{"formula": "Si12BiGe11", "sg": "P1", "xc": "DFT (PBEsol)", "a-axis lattice constant [Å]": 5.246, "unit-cell parameter b [Å]": 7.630, "unit cell dimension c [Å]": 14.74}